r2SCAN predicts that the (110) surface plane of PbMoTi₂ (Fm-3m) has a surface energy per unit area of 1.41 J/m^2.

r2SCAN predicts that the (10-12) surface of Sc2BiTe (P63/mmc) has a surface energy per unit area of 0.74 J/m^2.

r2SCAN+rVV10 predicts that the (110) surface plane of Cd₃Ti₃O (Fd-3m) has a surface energy per unit area of 1.27 J/m^2.

r2SCAN+rVV10 gives the (100) surface plane of defect chalcopyrite In₂HgTe₄ a surface energy per unit area of 0.46 J/m^2.

r2SCAN predicts that the (210) surface plane of NbHf₂Si₂ (P4/mbm) has a surface energy per unit area of 2.59 J/m^2.

PBEsol gives the (112) surface of Mo2NiB2 (Immm) (no spin) a surface energy per unit area of 3.30 J/m^2.

r2SCAN predicts that the (110) surface of In3PTe3 (Pmn21) has a surface energy per unit area of 0.36 J/m^2.

r2SCAN+rVV10 gives the (31-2) surface plane of TaSc₄N₅ (C2/m) a surface energy per unit area of 1.71 J/m^2.

r2SCAN gives the (11-26) surface plane of Ga₄ZnP₄S (R3m) (remark: may be polar) a surface energy per unit area of 1.14 J/m^2.

r2SCAN+rVV10 gives the (151) surface plane of Ge₂Te₂S (Cmc2₁) a surface energy per unit area of 0.31 J/m^2.

r2SCAN+rVV10 predicts that the (110) surface plane of InY₃Se₆ (Cmc2₁) has a surface energy per unit area of 0.61 J/m^2.

r2SCAN predicts that the (11-1) surface plane of NbAg₂₄Sb₇S₃₂ (Cm) has a surface energy per unit area of 0.29 J/m^2.

r2SCAN gives the (111) surface plane of IrMoTa₂ (Fm-3m) a surface energy per unit area of 3.04 J/m^2.

r2SCAN gives the (001) surface plane of AlSc₃C₄ (Immm) a surface energy per unit area of 1.87 J/m^2.

r2SCAN predicts that the (0001) surface plane of Fe₈MnTa₃ (P3m1) has a surface energy per unit area of 2.61 J/m^2.

r2SCAN+rVV10 gives the (20-1) surface plane of TiGeTe₆ (C2/m) a surface energy per unit area of 0.19 J/m^2.

r2SCAN predicts that the (110) surface plane of Y₅Si₄ (P4₁2₁2) has a surface energy per unit area of 1.20 J/m^2.

r2SCAN gives the (041) surface plane of Ga₂In₃CuRh₆ (Cmmm) a surface energy per unit area of 1.72 J/m^2.

r2SCAN gives the (01-11) surface plane of Mg₂BaO₃ (P-3m1) a surface energy per unit area of 0.24 J/m^2.

r2SCAN predicts that the (11-23) surface plane of Mn₃Ti₂Si (P6₃/mmc) has a surface energy per unit area of 2.30 J/m^2.

r2SCAN predicts that the (30-32) surface plane of SnPdEr (P-62m) has a surface energy per unit area of 1.19 J/m^2.

r2SCAN predicts that the (211) surface plane of AgCu₄Sm (F-43m) has a surface energy per unit area of 1.50 J/m^2.

r2SCAN+rVV10 predicts that the (103) surface of Y2AsO (Pmmn) has a surface energy per unit area of 1.29 J/m^2.

r2SCAN predicts that the (013) surface plane of Fe₄V (Fmmm) has a surface energy per unit area of 2.58 J/m^2.